Calculated properties

tetragonal Zn2TiO4, ε_biax = -1.5% in the (001) plane by DFT (PBEsol) -> CBM effective mass 1.59 m_0